Calculated properties

* LaRh2GaSi (P4/nmm, #129): DFT (r2SCAN) unscreened plasma energy of free electrons 4.17 eV, least unscreened plasma energy over polarisations 3.05 eV, lowest plasmon 14.35 eV, plasmonic quality −ε1/ε2 at 633 nm 0.02, sunlight absorbed by an opaque piece 42 %, daylight through a 10 nm film 29 %
* TbIrSi3 (I4mm): DFT (r2SCAN) unscreened plasma energy of free electrons 4.21 eV, least unscreened plasma energy over polarisations 4.11 eV, lowest plasmon 18.62 eV, sunlight absorbed by an opaque piece 44 %, daylight through a 10 nm film 21 %, width of hyperbolic range 0.00 eV
* Sc2MgIn3 (Cmmm, #65): DFT (r2SCAN) unscreened plasma energy of free electrons 3.82 eV, least unscreened plasma energy over polarisations 2.72 eV, lowest plasmon 12.51 eV, sunlight absorbed by an opaque piece 41 %, daylight through a 10 nm film 19 %, width of hyperbolic range 0.00 eV
* Ba3Mg3Al8 (Immm, #71): DFT (r2SCAN) unscreened plasma energy of free electrons 3.04 eV, least unscreened plasma energy over polarisations 2.37 eV, lowest plasmon 11.35 eV, plasmonic quality −ε1/ε2 at 633 nm 0.03, sunlight absorbed by an opaque piece 40 %, daylight through a 10 nm film 17 %
* HfNi2Cu (I4/mmm): DFT (r2SCAN) unscreened plasma energy of free electrons 4.60 eV, least unscreened plasma energy over polarisations 4.42 eV, lowest plasmon 12.76 eV, interband onset 0.49 eV, sunlight absorbed by an opaque piece 45 %, daylight through a 10 nm film 18 %
* Ta2VRh9 (P4/mmm, #123): DFT (r2SCAN) unscreened plasma energy of free electrons 5.21 eV, least unscreened plasma energy over polarisations 4.88 eV, lowest plasmon 9.80 eV, sunlight absorbed by an opaque piece 35 %, daylight through a 10 nm film 9 %, width of hyperbolic range 0.00 eV
* CaAu2Si2 (P4/nmm): DFT (r2SCAN) unscreened plasma energy of free electrons 5.47 eV, least unscreened plasma energy over polarisations 4.98 eV, lowest plasmon 13.98 eV, plasmonic quality −ε1/ε2 at 633 nm 0.57, sunlight absorbed by an opaque piece 38 %, daylight through a 10 nm film 39 %
* Ni2RhZn2 (C2/m): DFT (r2SCAN) unscreened plasma energy of free electrons 4.45 eV, least unscreened plasma energy over polarisations 3.53 eV, plasmonic quality −ε1/ε2 at 633 nm 0.39, sunlight absorbed by an opaque piece 35 %, daylight through a 10 nm film 22 %, width of hyperbolic range 0.00 eV
* BiSc6Se2S3 (C2/m): DFT (r2SCAN) unscreened plasma energy of free electrons 3.12 eV, least unscreened plasma energy over polarisations 2.27 eV, lowest plasmon 18.33 eV, plasmonic quality −ε1/ε2 at 633 nm 0.06, sunlight absorbed by an opaque piece 51 %, daylight through a 10 nm film 46 %
* YTaFe4 (F-43m, #216): DFT (r2SCAN) unscreened plasma energy of free electrons 3.58 eV, lowest plasmon 17.31 eV, plasmonic quality −ε1/ε2 at 633 nm 0.02, sunlight absorbed by an opaque piece 41 %, daylight through a 10 nm film 18 %, mean interband ε2 from 800 to 2500 nm 34
* Ir2MoAl (P4/mmm, #123): DFT (r2SCAN) unscreened plasma energy of free electrons 5.81 eV, least unscreened plasma energy over polarisations 5.68 eV, sunlight absorbed by an opaque piece 41 %, daylight through a 10 nm film 11 %, width of hyperbolic range 0.00 eV, mean interband ε2 from 800 to 2500 nm 21
* La2PtAu (P21/m, #11): DFT (r2SCAN) unscreened plasma energy of free electrons 4.53 eV, least unscreened plasma energy over polarisations 4.19 eV, lowest plasmon 12.12 eV, plasmonic quality −ε1/ε2 at 633 nm 0.51, sunlight absorbed by an opaque piece 43 %, daylight through a 10 nm film 46 %
* Sc3SnB (Pm-3m): DFT (r2SCAN) unscreened plasma energy of free electrons 1.59 eV, lowest plasmon 7.61 eV, sunlight absorbed by an opaque piece 52 %, daylight through a 10 nm film 25 %, mean interband ε2 from 800 to 2500 nm 16
* ordered Hf0.5Zr0.5Ru (Fm-3m, #225): DFT (r2SCAN) unscreened plasma energy of free electrons 4.19 eV, lowest plasmon 12.84 eV, sunlight absorbed by an opaque piece 46 %, daylight through a 10 nm film 22 %, mean interband ε2 from 800 to 2500 nm 28
* MgIn6Ga2 (Immm, #71): DFT (r2SCAN) unscreened plasma energy of free electrons 7.38 eV, least unscreened plasma energy over polarisations 6.61 eV, lowest plasmon 11.65 eV, plasmonic quality −ε1/ε2 at 633 nm 1.9, sunlight absorbed by an opaque piece 13 %, daylight through a 10 nm film 14 %
* Sr2Ir4GeSb3 (P-4m2): DFT (r2SCAN) unscreened plasma energy of free electrons 3.54 eV, least unscreened plasma energy over polarisations 1.59 eV, lowest plasmon 16.52 eV, plasmonic quality −ε1/ε2 at 633 nm 0.26, sunlight absorbed by an opaque piece 44 %, daylight through a 10 nm film 38 %